MoO2Cl2 adsorbed on a full inhibitor layer of acetylacetone (enol) (bound by Hacac + NH2* → C5H7O2* + NH3; 3.4 per nm²), less one molecule per cell, on NH2/NH-terminated amorphous Si3N4 (4.3 NH2/nm², 4.3 NH/nm²) (in-plane cell area 1.16 nm²) was studied in rev-vdW-DF2//r2SCAN+rVV10 (remark: not checked against measurements; one patch of a glass that a learned potential made; the slab has a lower form), where its molecular adsorption energy (negative if bound) equals -0.82 eV.